Calculated properties

crystal, space group, method, theoretical density [g/cc], E_compound − E_competing phases [meV/atom], E_coh per atom [eV atom⁻¹]
MgPo2, Pnnm, r2SCAN, 7.25, 69, 2.48